Calculated properties

When Nb₂Co₂In (100) in P4/mbm, #127 (film thickness 3.5 Å) is calculated with r²SCAN+rVV10, the surface energy σ is 2.34 J m⁻².
When V₈Mo₄Cr in C2/m, #12 is calculated with DFT-PBEsol, the Debye characteristic temperature from elastic data is 380.1 K.
We ran HSE06+D3 on a two-dimensional crystal of ScOCl (scandium oxychloride) in Pmmn, #59 (3 ML) and found that its mean nearest-neighbour distance is 2.218 Å, its thickness between the outermost atoms is 22.26 Å and its average interlayer spacing is 8.372 Å.
When a neutral vacant Se site in LiZn₂GaSe₄ in I4̄2m, #121 (calculated in a cell of 40 atoms) is calculated with optB86b-vdW, the calculated largest spacing between adjacent energy levels near the Fermi level is 1.822 eV and the calculated electronic gap between occupied and empty levels is 1.822 eV.
When AgBiF₄ (100) in I4₁md, #109 (film thickness 11.5 Å) is calculated with DFT (LDA) (remark: doubtful: it includes the strain energy of another functional's geometry), the surface energy σ is 0.52 J m⁻².
We ran SOGGA on In₃Al₂P₅ (100) in C2/m, #12 (film thickness 16.2 Å) (remark: doubtful) and found that its near-Fermi-level density of states (DOS, window half-width ≈ 0.2 eV) is 0.295 states/eV per atom.
We ran HSE12s on Sn₂Ge₃SeTe₄ in Imm2, #44 and found that its calculated minimum direct band gap is 0.404 eV.
When Ta substituting for Cu in Cu2CdSiS4 in Pmn21 (1 in 8) is calculated with r²SCAN+rVV10 (remark: doubtful: it includes the strain energy of another functional's geometry), the substitutional energy is 3.75 eV.
We ran DFT-r2SCAN on a Br dopant on a S site in HgFeC₄N₄S₄ in I4̄, #82 (on 1 of 8 sublattice sites) (remark: doubtful: it includes the strain energy of another functional's geometry) and found that its substitutional energy is 1.66 eV.
When VW₃N₄ (100) in Imm2, #44 (film thickness 7.1 Å) is calculated with DFT-r2SCAN, the surface energy σ is 2.31 J m⁻².
When a neutral vacant Ni site in CoNi in P3̄m1, #164 (calculated in a cell of 36 atoms) is calculated with PBEsol+DMFT, the largest screened d-shell local moment in the paramagnetic phase is 0.877 Bohr magnetons and the largest equal-time local magnetic moment of any d shell is 1.655 Bohr magnetons.
When Co₅Pd₃ (112̄0) in P3m1, #156 (film thickness 5.2 Å) is calculated with DFT-HSE06, the calculated band-gap energy is 0.00 eV.
We ran DFT-HSE06 on a neutral As vacancy (site 3 of 6) in In4Al3As6Sb in Cm (42-atom cell, from the pure elements) (remark: doubtful: it includes the strain energy of another functional's geometry) and found that its energy of formation is 2.95 eV.
We ran DFT-r2SCAN on MgYRh (001) in Pnma, #62 (film thickness 12.7 Å) and found that its surface energy σ is 1.26 J m⁻².
When Se substituting for Cl (site 2 of 2) in Na2CaPbCl6 in R3 (1 in 18) is calculated with DFT-r2SCAN, the substitutional energy is 3.01 eV.
We ran DFT-PBEsol on CaIrGaSn (010) in Cmc2₁, #36 (film thickness 10.5 Å) and found that its surface energy σ is 0.83 J m⁻².